Computed values

| formula | case | functional | remark | reaction threshold energy from thermochemistry at 0 K [eV] |
|---|---|---|---|---|
| dissociative electron capture by gaseous AlO2 to give AlO + O⁻ | - | ωB97M-V//ωB97X-D3(BJ) | not checked against measurements | 2.34 |
| ionizing electron–RuBr2(CO)2 collision in the gas phase that yields the RuBr2(CO) cation, a neutral CO fragment and 2 free electrons | - | B2GP-PLYP-D3(BJ)//ωB97X-D3(BJ) | not checked against measurements; a ground state's spin is unsure | 10.84 |
| the gas-phase dissociative ionization e⁻ + 4-NCC6H4NH2 → C7H4N (SMILES N#Cc1cc[c]cc1) + NH2⁺ + 2 e⁻ | parent molecule: 4-aminobenzonitrile | PBE0-D3(BJ)//ωB97X-D3(BJ) | - | 15.62 |
| gas-phase ion-pair formation e⁻ + Rh(allyl)(CO)2 → Rh(CO)2⁻ + allyl⁺ + e⁻ | - | r²SCAN-D4//ωB97X-D3(BJ) | not checked against measurements | 9.24 |
| dissociative electron capture by gaseous SnH2Cl2 to give SnH2Cl + Cl⁻ | - | r²SCAN-D4//ωB97X-D3(BJ) | not checked against measurements | 0.27 |
| gas-phase dissociative electron attachment e⁻ + SiMe2(NHMe) → SiMe2 + NHMe⁻ | - | B2GP-PLYP-D3(BJ)//ωB97X-D3(BJ) | not checked against measurements | 2.85 |
| gas-phase ion-pair formation e⁻ + SiH3(CH2tBu) → SiH2(CH2tBu)⁺ + H⁻ + e⁻ | - | ωB97M-V//ωB97X-D3(BJ) | not checked against measurements | 9.78 |
| electron-impact fragmentation of Rh(SiH3)(CO) gas into the positive ion Rh(CO)⁺ and the negative ion SiH3⁻ | - | CCSD(T)//ωB97X-D3(BJ) | not checked against measurements; some of this molecule's thresholds have a large triples correction | 9.47 |
| dissociative attachment process e + RhF(NH2) → F + Rh(NH2)⁻ in the gas phase | - | B2GP-PLYP-D3(BJ)//ωB97X-D3(BJ) | not checked against measurements; a ground state's spin is unsure | 3.50 |
| polar dissociation of an isolated YOCl molecule to YCl⁺ and O⁻ by electron impact | - | r²SCAN-D4//ωB97X-D3(BJ) | not checked against measurements | 11.83 |
| ionizing electron–ZnH(NiPr2) collision in the gas phase that yields the ZnH cation, a neutral NiPr2 fragment and 2 free electrons | - | ωB97M-V//ωB97X-D3(BJ) | not checked against measurements | 10.91 |
| Cl⁺ fragment ion production via e⁻ + WOCl4 → WOCl3 + Cl⁺ + 2e⁻ in the gas phase | - | CCSD(T)//ωB97X-D3(BJ) | not checked against measurements; some of this molecule's thresholds have a large triples correction | 15.77 |